We ran r²SCAN ΔSCF on r²SCAN+rVV10 geometries on an In atom (in CH4InO; bonded to O and C, and to 2 O of the surface) of the adsorbed product of the step O-InMe2* + H2O → O-InMe(OH)* + CH4 (earlier: InMe3 binds at O-H and loses Me as CH4) on (111) facet of In2O3 in the bixbyite structure, hydroxylated to 3.4 bridging OH per nm² (adsorbed at a surface density of 0.56 × 10¹⁴ per cm²) (remark: its lab check passed, but had no case like this; its calibration, in a metal, may not carry over; the product may have lower forms) and found that its In 3d5/2 core ionization energy (relative to the vacuum level of the surface with no adsorbate, calibrated using one experimental peak) is 449.24 eV. We ran HSE06 ΔSCF on r²SCAN+rVV10 geometries on an In atom (bonded to 6 O, and to O of the surface) of intact adsorbed In(acac)3 on surface-hydroxylated (0001) α-Al2O3 (areal density of bridging OH = 15.3 nm⁻²) (adsorbed at a surface density of 0.73 × 10¹⁴ per cm²) (remark: its lab check passed, but had no case like this; its calibration, in a metal, may not carry over) and found that its In 3d5/2 core ionization energy (relative to the vacuum level of the surface with no adsorbate, calibrated using one experimental peak) is 449.59 eV. When a surface In atom (bonded to 3 As, and to C of the adsorbate; 0.1 Å below the adsorbate-free surface's top heavy atom) beside the adsorbed product of the step AlMe3 → AlMe2* + Me* on bare InAs(110) surface (adsorbed at a surface density of 0.64 × 10¹⁴ per cm²) is calculated with r²SCAN ΔSCF on r²SCAN+rVV10 geometries (remark: its lab check passed, but had no case like this; its calibration, in a metal, may not carry over; the product may have lower forms), the In 3d5/2 core ionization energy (relative to the vacuum level of the surface with no adsorbate, calibrated using one experimental peak) is 448.76 eV. When a surface In atom (bonded to 4 O, and to O of the adsorbate; 0.7 Å below the adsorbate-free surface's top heavy atom) beside the adsorbed product of the step O-In(acac)2* + H2O → O-In(OH)(acac)* + Hacac (earlier: In(acac)3 binds at O-H and loses acac as Hacac) on amorphous InGaZnO4 with 6.9 OH per nm² (coverage 0.86 per nm²) is calculated with PBEsol ΔSCF on r²SCAN+rVV10 geometries (remark: its lab check passed, but had no case like this; one small patch, and a learned potential made the glass; the surface is metastable, as it has a lower form; its calibration, in a metal, may not carry over; the product may have lower forms), the In 3d5/2 core ionization energy (relative to the vacuum level of the surface with no adsorbate, calibrated using one experimental peak) is 448.94 eV. We ran HSE06 ΔSCF on r²SCAN+rVV10 geometries on a surface In atom (bonded to 3 P, and to I of the adsorbate; 0.2 Å below the adsorbate-free surface's top heavy atom; one of 2 alike) beside reacted SiH2I2 (split into H2ISi (on In and P) and I (on In)) on bare InP(110) surface (adsorbed at a surface density of 0.68 × 10¹⁴ per cm²) (remark: its lab check passed, but had no case like this; its calibration, in a metal, may not carry over; other products may be lower) and found that its In 3d5/2 core ionization energy (relative to the vacuum level of the surface with no adsorbate, calibrated using one experimental peak) is 449.31 eV.